Q: What does r2SCAN+rVV10 give for K2SrPbCl6 (space group P21/c)?
A: The electrons per atom (filled shells, K 3p) is 6.0, the band centre from the valence band top (filled shells, K 3p) is -11.69 eV, the electrons per atom (filled shells, Pb 6s) is 2.0, the band centre from the valence band top (filled shells, Pb 6s) is -5.57 eV, the electrons per atom (filled shells, Pb 6p) is 1.2 and the electrons per atom (filled shells, Cl 3p) is 5.7.

Task: estimate the r2SCAN result for tetragonal V4Mn5Si (vanadium manganese silicide) (space group No. 123) (remark: may be wrong, to judge by measurements).
Answer: mean field temperature 3630 K and Curie Weiss temperature -6030 K

Q: What does r2SCAN give for GeTa3(PO4)6 (space group R3)?
A: The energy above hull is 7 meV/atom, the cohesive energy is 5.97 eV/atom, the density is 4.23 g/cm³ and the formation energy with spin-orbit coupling is -2.547 eV/atom.

Q: What does r2SCAN+rVV10 give for C12H12Br4CuN2 (space group P-1)?
A: The bulk over shear modulus is 2.05, the longitudinal sound speed is 2.74 km/s, the transverse sound speed is 1.49 km/s, the mean sound speed is 1.66 km/s, the Debye temperature is 215 K and the minimum lattice thermal conductivity is 0.60 W/(m K).

Task: estimate the r2SCAN result for tetragonal K2NbF6 (potassium niobium fluoride) (space group No. 136).
Answer: distance to the next valence band of its spin 0.00 eV

Q: What does r2SCAN give for orthorhombic Ca5Bi6O8Cl12 (space group No. 71)?
A: The volume is 22 Å³/atom.

Q: What does r2SCAN with spin–orbit coupling give for monoclinic KCdAuS2 (potassium cadmium gold sulfide) (space group No. 13)?
A: The valence spin splitting is 0.00 meV, the valence spin splitting coefficient α is 0.00 eV Å, the conduction spin splitting is 0.00 meV and the conduction spin splitting coefficient α is 0.00 eV Å.

Task: estimate the r2SCAN+rVV10 result for monoclinic BiIn3S6 (bismuth indium sulfide) (space group No. 11).
Answer: electron effective mass 0.54 m_e

Q: What does r2SCAN give for orthorhombic ordered W0.375Mo0.625 (space group No. 25)?
A: The colour CIELAB (L*) is 80, the colour CIELAB (a*) is 1, the colour CIELAB (b*) is 0.00 and the colour CIELAB (C*) is 1.

Q: What does r2SCAN give for WFe4Ge (space group Imma)?
A: The nearest neighbours (Fe–Fe) is 2.49 Å, the nearest neighbours (Fe–Ge) is 2.51 Å and the nearest neighbours (W–Fe) is 2.54 Å.

Task: estimate the r2SCAN result for tetragonal LaPdAl6 intermetallic (space group No. 123).
Answer: field gradient Vzz (La) 6.93 ×10²¹ V/m², field gradient's asymmetry (La) 0.00, quadrupole coupling size (La) 34.5 MHz, highest NQR line (La) 7.39 MHz, field gradient Vzz (Pd) 3.37 ×10²¹ V/m² and field gradient's asymmetry (Pd) 0.00

Q: What does r2SCAN give for orthorhombic Y3NiSn2 intermetallic (space group No. 62)?
A: The volume is 25 Å³/atom.

As measured, FeSi2 (Cmce) has a formation enthalpy of -81.9 kJ/mol, or -0.283 eV/atom.
Task: estimate the r2SCAN result for orthorhombic FeSi2.
Answer: formation energy -0.3 eV/atom

Task: estimate the r2SCAN result for tetragonal Sc3Ag2Au intermetallic (space group No. 123).
Answer: interband ε2 (3 eV) 7.9 and interband ε2 (5 eV) 6.8

Task: estimate the r2SCAN result for Au2Ga2Al (space group P63/mmc).
Answer: mean interband ε2 from 800 to 2500 nm 25

Q: What does r2SCAN+rVV10 give for triclinic C6H8ClN3O5 (space group No. 2)?
A: The formation energy is -0.2 eV/atom.